First-principles data

With r²SCAN+U+rVV10, we obtain for the (110) surface of KMo2O2Cl7 (C2/c) (ending in O (out of OCl) over Cl (out of OCl) and Mo) a scalar surface stress ½ Tr f (positive if tensile) of 0.0 N/m. Calculations on a (001)-oriented monoclinic Tl2CeP2S7 surface (P21/c) (top layer S, then S and Tl) with r²SCAN+rVV10 yield a scalar surface stress ½ Tr f (positive if tensile) of 0.0 N/m.